{"compound": "cubic vanadium monocarbide", "space_group": "Fm-3m", "system": "bound O–vacancy pair, with the vacancy on the V site,, O next to 5 V, host C displaced off the lattice sites", "method": "RPBE on rescaled r2SCAN geometries", "remark": "not checked against measurements; run without spin, though r2SCAN would give the crystal moments; the lone vacancy reconstructs, with host C displaced off the lattice sites", "E_b of interstitial O to the vacancy (no ZPE, E_b > 0 for attraction) [eV]": 3.15, "O–vacancy binding energy (relative to interstitial O, positive for attraction, with r2SCAN ZPE correction) [eV]": 3.14}
{"compound": "trigonal divanadium nitride", "space_group": "P-31m", "system": "bound O–vacancy pair, with the vacancy on the N site,, the lowest of the inequivalent N sites, O next to 6 V", "method": "r2SCAN", "remark": "not checked against measurements; includes the vacancy's move to another kind of site", "E_b of interstitial O to the vacancy (no ZPE, E_b > 0 for attraction) [eV]": 2.08, "ZPE-corrected binding energy of interstitial oxygen to the vacancy (positive for attraction) [eV]": 2.08}
{"compound": "tetragonal Ta4N5 (tantalum nitride)", "space_group": "I4/m", "system": "bound O–vacancy pair, with the vacancy on the N site,, the lowest of the inequivalent N sites, O next to 5 Ta and 1 N", "method": "r2SCAN+rVV10 on rescaled r2SCAN geometries", "remark": "not checked against measurements", "E_b of interstitial O to the vacancy (no ZPE, E_b > 0 for attraction) [eV]": 4.86, "O–vacancy binding energy (relative to interstitial O, positive for attraction, with r2SCAN ZPE correction) [eV]": 4.90}
{"compound": "hexagonal titanium silicocarbide", "space_group": "P63/mmc", "system": "bound O–vacancy pair, with the vacancy on the Si site,, O next to 3 Ti", "method": "PBEsol on rescaled r2SCAN geometries", "remark": "not checked against measurements; the lowest interstitial has a host atom off its site, which may take a high barrier to reach", "E_b of interstitial O to the vacancy (no ZPE, E_b > 0 for attraction) [eV]": 1.18, "O–vacancy binding energy (relative to interstitial O, positive for attraction, with r2SCAN ZPE correction) [eV]": 1.17}